DFT results

## rearranged form of amorphous Si3N4 with F and NH, after adsorbing 3.4 HF per nm², A = 1.16 nm² per surface cell
r2SCAN+rVV10 results
remark: a rebuilt layer, which a real surface needn't reach; one patch of a glass that a learned potential made
pre-modification mean Bader charge of surface N that becomes bonded to 1 added H: -2.38 e
⟨q_Bader⟩ after modification, surface N coordinated by 1 added H: -2.03 e
starting mean length of the surviving N–Si back bonds at surface N to which 1 added H will be bonded: 1.754 Å
mean N–Si back-bond length after modification, intact back bonds of surface N bonded to 1 added H: 1.725 Å

## 4H-SiC(000-1), with one H on each top C atom, after adsorbing 4.1 H per nm², 0.98 nm² cell
r2SCAN+rVV10 results
remark: a rebuilt layer, which a real surface needn't reach; on the hexagonally stacked one of this polytype's two terraces
pre-modification mean Bader charge of surface C that becomes bonded to 1 added H: -2.89 e
⟨q_Bader⟩ after modification, surface C coordinated by 1 added H: -2.17 e
starting mean length of the surviving C–Si back bonds at surface C to which 1 added H will be bonded: 1.884 Å
mean C–Si back-bond length after modification, intact back bonds of surface C bonded to 1 added H: 1.866 Å